Calculated properties

BaCaSi [P4/nmm] by r²SCAN with independent particles and r²SCAN's gap, at long wavelengths => Δn(ω→0) in the IPA 0.237, long-wavelength refractive index (IPA) 4.05
ZnTe₂O₅ [Pbcn] by r²SCAN with independent particles and HSE06's gap, at long wavelengths => Δn(ω→0) in the IPA 0.064, long-wavelength refractive index (IPA) 2.13
Sr4Al6O11Te [Cm] by r²SCAN with independent particles and HSE06's gap, at long wavelengths => Δn(ω→0) in the IPA 0.013, long-wavelength refractive index (IPA) 1.78
LiSbS₂ [C2/c] by r²SCAN+rVV10 with independent particles and HSE06's gap, at long wavelengths => Δn(ω→0) in the IPA 0.478, long-wavelength refractive index (IPA) 3.29
RbTi₂O₂F₅ [Pmm2] by r²SCAN with independent particles and HSE06's gap, at long wavelengths => Δn(ω→0) in the IPA 0.355, long-wavelength refractive index (IPA) 1.67
K₄ZnPF₃ [P6₃/mmc] by r²SCAN+rVV10 with independent particles and HSE06's gap, at long wavelengths => Δn(ω→0) in the IPA 0.279, long-wavelength refractive index (IPA) 1.89
AlSn₄Ta₃O₁₃ [P1] by r²SCAN with independent particles and G0W0's gap, at long wavelengths => Δn(ω→0) in the IPA 0.050, long-wavelength refractive index (IPA) 2.33
Cs₃Hg₆Sn₄F₂₃ [C2/m] by r²SCAN with independent particles and HSE06's gap, at long wavelengths => Δn(ω→0) in the IPA 0.372, long-wavelength refractive index (IPA) 1.76
cotunnite-type SnCl2 [Pnma] by r²SCAN+rVV10 with independent particles and HSE06's gap, at long wavelengths => Δn(ω→0) in the IPA 0.093, long-wavelength refractive index (IPA) 2.20
YSeF [P6₃/mmc] by r²SCAN with independent particles and HSE06's gap, at long wavelengths => Δn(ω→0) in the IPA 0.123, long-wavelength refractive index (IPA) 2.22
SnSb₂Te₄ [R-3m] by r²SCAN+rVV10 with independent particles and HSE06's gap, at long wavelengths => Δn(ω→0) in the IPA 0.466, long-wavelength refractive index (IPA) 6.46
NaCuS [P6₃/mmc] by r²SCAN+rVV10 with independent particles and HSE06's gap, at long wavelengths => Δn(ω→0) in the IPA 0.430, long-wavelength refractive index (IPA) 2.39